compound; space group; case; method; result
θ-alumina; C2/m; point defect N_{O}, 4i site at (0.5, 0, 0.76); r2SCAN with HSE06 band edges; "ZPL energy for hole capture by the -1 charge state 3.44 eV; lattice reorganization energy λ (h⁺ capture, initial q = -1) 1.24 eV; average phonon energy for hole capture in charge state -1 84 meV; lower limit on the Huang–Rhys factor for hole capture by a center of charge -1 14.8; classical barrier for nonradiative hole capture in charge state -1 0.98 eV; photoluminescence peak energy for radiative recombination of a valence-band hole with the defect in charge state -1 2.20 eV"
(1 1 0) monoclinic AgAlSeS surface; Cc; terminated by Ag over Se and, on the other side, terminated by Se over Al; r²SCAN; "average surface formation energy 0.44 J/m²; average of the principal surface stresses (mean of both faces, tension positive) 0.1 N/m"
(1 0 1) orthorhombic La2Ni2Zn surface; Immm; terminated by a half-occupied layer of Zn over La; r²SCAN; outward relaxation of surface Zn atoms relative to the slab center -0.39 Å
(10-11) trigonal Pd25Ge9 surface; P-3; terminated by 3 Pd over Pd; r²SCAN; E_vac − EF 4.7 eV